First-principles data

r2SCAN+rVV10 gives H2 adsorbed on a full inhibitor layer of trimethoxy(propyl)silane (bound by Si(nPr)(OMe)3 + H* → SiC5H13O2* + CH4O; 1.6 per nm²) on a-Ta2O5 slab with 4.7 surface OH per nm² (in-plane cell area 1.27 nm²) (remark: one patch of a glass that a learned potential made; the slab has a lower form) a minimum interatomic distance between H of the adsorbed molecule and Ta of the substrate surface of 3.21 Å and a net QTAIM (Bader) charge of the adsorbed species of 0.00 e.